According to r2SCAN, Tm3GaN (Pm-3m) has a heat of formation of -1.2 eV/atom.

According to r2SCAN, cubic AgCo4GaSe8 (F-43m, #216) has a bulk modulus B0 of 92 GPa.

At the HSE06 level, pyrochlore cadmium pyroniobate shows a theoretical min. direct gap of 4.09 eV, a theoretical SOC-corrected band gap of 3.59 eV, a calculated density of 6.22 g/cm3 and a signed distance to the hull of all other phases (positive above) of 13 meV/atom. In experiments on it, the density is 6.28 g/cm³ (cubic, 298 K).

According to HSE06, orthorhombic ZrGeTe4 (Cmc2_1, #36) has a theoretical min. direct gap of 0.74 eV.